First-principles data

Within DFT (LDA), a (11-20)-oriented MoWN2 surface in P3m1 (7.2 Å thin film) is found to have a work function of 4.46 eV. a (100)-oriented RuWNb2N3 surface in Imm2 (6.3 Å thin film) was studied in DFT-PBEsol, where its work function equals 3.81 eV. Within DFT-PBEsol, a Ge_Si⁰ center in Ge2SiN4 in Cc (supercell size: 28 atoms) is found to have a computed widest gap near the Fermi level of 2.541 eV and a computed gap between filled and empty levels of 2.541 eV. An Ag_Ru center (site 3 of 3) in PtRu5 in P-6m2 (doped at 1 in 20, biaxially strained by +1.5% in the (0001) plane) was studied in DFT-r2SCAN, where its density of states within about 0.4 eV of the Fermi level equals 1.022 states/eV per atom.